| Compound | Symmetry | Functional | Theoretical energy gap at the GLLB-SC level [eV] |
|---|---|---|---|
| Ba4As2Te | I-42d | GLLB-SC | 2.55 |